We ran transition-state theory on rev-vdW-DF2//r²SCAN+rVV10 on the reaction CoCp(CO)2 → Co(C5H5)(CO)* + CO (CoCp(CO)2 = dicarbonyl(cyclopentadienyl)cobalt) at a full inhibitor layer of bis(dimethylamino)dimethylsilane (bound by SiMe2(NMe2)2 + H* → SiC4H12N* + C2H7N; 0.7 per nm²) on methylated a-SiO₂ (SiOCH model) with 2.8 Si-CH₃ and 1.4 OH per nm² (1.45 nm² cell, gas at 10 Pa) (remark: not checked against measurements; one patch of a glass that a learned potential made; the slab may have a lower form; with estimated vibrations) and found that its log10 of the rate constant of the reaction from the adsorbed state in s⁻¹ (250 °C) is -12.3.

When cyclo[CH(SiCl₃)CHCHCHCH]* ⟶ cyclo[CH(SiCl₂)CHCHCHCH]* + Cl* on NbSi₂(10-12) with Si termination is calculated with rev-vdW-DF2 (remark: this method missed its lab check; the surface itself rearranges), the activation barrier from the adsorbed reactant is 1.36 eV and the energy of the transition state relative to the gas-phase reactant is -0.03 eV.

When Al on Ce's site in ceria (CeO2) in Fm-3m is calculated with r²SCAN, the unpaired electrons (charge +3) is 0.0, the unpaired electrons (charge +2) is 1, the unpaired electrons (charge +1) is 0.0, the unpaired electrons (charge -1) is 0.0 and the local moment on the Al atom (charge +2, in its PAW sphere) is 0.00 μB.

When the initial uptake of Mo(CO)6 after the inhibitor trichloro(propyl)silane (100 Pa; a layer with a one-molecule gap in each cell wherever it stays) on bare W(110) against amorphous Si₃N₄ having 4.3 NH₂ and 4.3 NH sites per nm² (precursor at 10 Pa) is calculated with transition-state theory on optB88-vdW//r²SCAN+rVV10 (no better than guessing on published processes) (remark: r2SCAN+rVV10 missed its lab check on sticking probabilities; first steps on ideal surfaces, not a film's selectivity; one patch of a glass that a learned potential made; the slab has a lower form; this approach missed its lab check on selectivity; uptake on Si3N4 may be too low; uptake on W(110) is rough), the log10 of the uptake rate on W(110) over that on Si3N4 (150 °C) is 19.8 and the log10 of the uptake rate on W(110) over that on Si3N4 (250 °C) is 16.8.

We ran PW6B95-D3(BJ)//ωB97X-D3(BJ) on the gas-phase reaction Si(CH3)3(OCH3) + Si(CH3)(OSiH3)3 → Si(CH3)4 + Si(OCH3)(OSiH3)3 (second reactant: a molecular model of a methyl; surface modeled: a low-k organosilicate) (remark: not checked against measurements) and found that its activation enthalpy at 298 K (from separated reactants, singlet path) is 213.7 kJ/mol.

When a Nb interstitial defect (Nbᵢ) in diamond cubic silicon in Fd-3m, No. 227 (charge 0, spin 1/2, about C3v symmetry, nucleus: Nb with 10 Si at 2.45 to 2.81 Å, part of the defect and with the most spin) is calculated with HSE06 (remark: sensitive to the k-mesh), the net spin on the atom (in its Voronoi cell) is 0.424 electrons, the net s spin on the atom (in its PAW sphere) is 0.003 electrons, the net p spin on the atom (in its PAW sphere) is 0.003 electrons and the net d spin on the atom (in its PAW sphere) is 0.357 electrons.

When the acid dissociation [Zn(C₃H₄N₂)(H₂O)₅]²⁺ ⇌ [Zn(C₃H₄N₂)(OH)(H₂O)₃]⁺ + H₂O + H⁺ in water (ligand, in any protonation state: pyrazole) is calculated with ωB97M-V/C-PCM//B3LYP-D4 with no outer waters and a literature proton hydration energy (remark: the same calculation in ωB97M-V/SMD missed its lab check), the pKa at 25 °C is 6.8.

When (cyclopentadienyl)trimethoxohafnium adsorbed on a full inhibitor layer of butanethiol (bound by BuSH → C4H9* + S* + ½ H2; 2.7 per nm²) on bare (110) face of tungsten (1.48 nm² cell) is calculated with r²SCAN+rVV10 (remark: not checked against measurements), the molecular adsorption energy (negative if bound) is -0.90 eV.

We ran r²SCAN (VASP) on germanium on an aluminum site at a coherent twin boundary (CTB) on (111) in Al₃Sc (scandium trialuminide) in Pm-3m, No. 221 (a mirror twin) (remark: not checked against measurements) and found that its segregation energy (on the site nearest the fault plane, negative if bound) is -0.110 eV.

We ran rev-vdW-DF2 on MoOCl₃* decomposition to MoCl₃* + O* over Mo/N-terminated β-Mo₂N(001) (remark: this method missed its lab check; it probably has a faster way to split) and found that its activation barrier from the adsorbed reactant is 1.77 eV and its energy of the transition state relative to the gas-phase reactant is -3.90 eV.

When the gas-phase dissociative electron attachment e⁻ + SiMe(OEt) → Si(OEt) + CH3⁻ is calculated with PBE0-D3(BJ)//ωB97X-D3(BJ) (remark: not checked against measurements), the thermochemical threshold energy at 0 K is 3.13 eV.

We ran LDA on charge-compensated Mg-doped tetragonal Hf₀.₅Zr₀.₅O₂ (P42/nmc) with Mg on 6.25% of cation sites and vacancies on 3.12% of O sites (clamped to the polar phase's (111) plane at +2% biaxial strain, in its own lowest orientation, one quasi-random Hf15Zr15Mg2O62 cell) (remark: not checked against measurements; the tetragonal cell is distorted, and is tetragonal only on average) and found that its shortest edge of the pseudocubic cell is 5.047 Å, its middle edge of the pseudocubic cell is 5.053 Å and its longest edge of the pseudocubic cell is 5.127 Å.

We ran transition-state theory on r²SCAN+rVV10 on the reaction O-H* + Hf(MeCp)2Me2 → O-Hf(MeCp)2Me* + CH4 (Hf(MeCp)2Me2 = dimethylbis(methylcyclopentadienyl)hafnium) at a full inhibitor layer of butanethiol (bound by BuSH + OH* → C4H9S* + H2O; 3.3 per nm²), less one molecule per cell, on amorphous HfO₂ surface with an OH density of 6.7 nm⁻² (1.19 nm² cell, gas at 10 Pa) (remark: not checked against measurements; one patch of a glass that a learned potential made; with estimated vibrations) and found that its Arrhenius activation energy of the reaction from the adsorbed state (250 °C) is 0.34 eV, its log10 of the prefactor of the reaction from the adsorbed state in s⁻¹ (250 °C) is 11.7, its log10 of the rate constant of the reaction from the adsorbed state in s⁻¹ (250 °C) is 8.4, its log10 of the reverse rate constant in s⁻¹ (250 °C) is -10.3 and its log10 of the reaction probability per collision (250 °C) is -2.6.

When CF₃ on clean NiAl(110) (coverage 1.08 per nm², reacted: split into CF2 (on Ni) and F (on Al), 1 C-F bond opened) is calculated with rev-vdW-DF2 (remark: the same calculation in r2SCAN+rVV10 missed its lab check; other products may be lower), the reactive adsorption energy from the gas (negative if exothermic) is -2.55 eV.

When the gas-phase dissociation XeF⁻ (in loosely held pieces) → Xe + F⁻ is calculated with ωB97M-V//ωB97X-D3(BJ) (remark: not checked against measurements), the dissociation energy at 0 K is 0.29 eV.

We ran scalar-relativistic LDA on a single gas-phase pair of neutral Zn and Os atoms (lowest electronic state found, classical scattering by the repulsive part of the potential, by centre-of-mass energy) (remark: not checked against measurements) and found that its momentum-transfer cross section (at 100 eV) is 4.34 Å², its momentum-transfer cross section (at 300 eV) is 2.81 Å², its momentum-transfer cross section (at 1000 eV) is 1.62 Å² and its momentum-transfer cross section (at 3000 eV) is 0.921 Å².

We ran rev-vdW-DF2 on a single W-for-Ta substitution 3.3 Å under the terminating Si plane of TaSi₂(10-12) and found that its height of W above the clean surface's top atoms is -3.34 Å, its displacement of W from the lattice site is 0.04 Å, its distance from W to the nearest Si is 2.57 Å, its Bader charge of W is 0.16 e and its largest displacement of a host atom is 0.08 Å.

When a Pd interstitial defect (Pdᵢ) in zinc-blende indium phosphide is calculated with DD-RSH-CAM (remark: a lower state may be missing; this method missed its lab check on levels), the emission width at 300 K (electron capture at charge +1) is 0.23 eV.

We ran harmonic transition-state theory on r²SCAN+rVV10//rev-vdW-DF2 on H atom transfer from adsorbed Ti(C₂H₅)(CH₃)Cl₂ to the Al-terminated Al₃Ti(110) surface, leaving Ti(C₂H₄)(CH₃)Cl₂* (remark: the same calculation in rev-vdW-DF2 missed its lab check on barriers; further bonds break past the saddle) and found that its log10 of the forward rate constant in s⁻¹ (200 °C) is 2.6, its log10 of the forward rate constant in s⁻¹ (300 °C) is 4.5, its log10 of the forward rate constant in s⁻¹ (400 °C) is 5.8 and its log10 of the backward rate constant in s⁻¹ (300 °C, per site at unit coverages) is 6.9.

When a periodic anatase TiO₂/ZrO₂ (001) heterostructure (1 and 1 cation planes in turn, stress-free, space group C2, the ideal anatase cell's axes a ≤ b) is calculated with PBEsol (remark: not checked against measurements), the lattice constant a is 3.909 Å, the lattice constant b is 3.909 Å, the lattice constant c is 10.071 Å, the volume per formula unit is 38.46 Å³ and the largest deviation of a cell angle from 90° is 0.5 degrees.

When an O atom (neighbours Zn at 1.95 Å (which has 4 O), In at 2.27 Å (4 O), In at 2.30 Å (6 O), In at 2.35 Å (6 O); 3.31 Å from the defect) at an O vacancy (charge +1; the missing O was bonded to 2 In and 1 Ga; nearest metals In at 2.0 Å, In at 2.1 Å, Ga at 2.8 Å, Zn at 3.7 Å and Ga at 3.8 Å) in non-crystalline In–Ga–Zn oxide with [In]:[Ga]:[Zn] = 2:1:1 is calculated with LAK on r²SCAN geometries (remark: not checked against measurements; a learned potential made the glass; this form is never the stable one in HSE06), the isotropic ¹⁷O hyperfine coupling is -41.8 MHz, the principal ¹⁷O hyperfine value (smallest in size) is -31.5 MHz, the principal ¹⁷O hyperfine value (middle in size) is -31.8 MHz and the principal ¹⁷O hyperfine value (largest in size) is -62.0 MHz.

We ran transition-state theory on r²SCAN+rVV10 on the reaction Ru(tmm)(CO)3 → Ru(tmm)(CO)2* + CO* (Ru(tmm)(CO)3 = tricarbonyl(trimethylenemethane)ruthenium) at a full inhibitor layer of 2,2,6,6-tetramethyl-3,5-heptanedione (enol) (bound by Hthd → C11H19O2* + ½ H2; 1.3 per nm²) on bare (111) face of copper (1.48 nm² cell, gas at 10 Pa) (remark: not checked against measurements; from a constrained structure, not a true saddle; the inhibitors move aside, over an unknown barrier; the top may be a constrained point on the way into the layer; with estimated vibrations) and found that its log10 of the prefactor of the reaction from the adsorbed state in s⁻¹ (250 °C) is 11.6 and its log10 of the rate constant of the reaction from the adsorbed state in s⁻¹ (250 °C) is 4.3.

We ran r²SCAN on H_O in a-GaZnO (Ga:Zn = 5:1) (charge -1, with H bonded to Ga at 1.54 Å, and 2.33 Å from the nearest O) (remark: a learned potential made the glass; this method's wavenumbers just missed their lab check) and found that its highest harmonic wavenumber of H is 2051 cm-1 and its Bader charge of H is -0.42 e.

We ran rev-vdW-DF2 on solid Al(C13H35N3Si3)Cl (C13H35N3Si3 has SMILES C[Si](C)(C)[N-]CCN(CC[N-][Si](C)(C)C)[Si](C)(C)C) (molecular crystal, space group P21/c, 4 formula units per primitive cell) (remark: this method missed its lab check on differences between like compounds; this functional's sublimation energies depend on the pseudopotentials) and found that its static sublimation energy (no vibrations) is 134.8 kJ/mol, its sublimation enthalpy at 298 K (estimated as the static energy minus 2RT) is 129.9 kJ/mol, its energy to separate the crystal into unrelaxed molecules is 143.2 kJ/mol and its energy change of a free molecule on relaxing from its shape in the crystal is -8.3 kJ/mol.